Formula & Case & Functional & Remark & Result \\
\hline
Ru_2 on fully CH3-terminated Si(111) (one CH3 on each top Si atom) & lowest form found, unreacted with the surface & PBEsol & the same calculation in r2SCAN+rVV10 missed its lab check; an atom lies within the surface; the lowest form lies wholly beneath the top layer; the flat form isn't level & energy per atom relative to the bulk metal 1.08 eV; per-atom atomization energy of the supported cluster, to free atoms and the bare surface 6.69 eV \\
ZnO(10-10)-supported Co_3 (clean surface, wurtzite phase) & lowest form found, unreacted with the surface & r²SCAN+rVV10 & this method missed its lab check; rests on an intact structure that is metastable against reacting with the surface; the reference is hcp Co, though this method puts fcc lower & energy per atom relative to the bulk metal 1.83 eV \\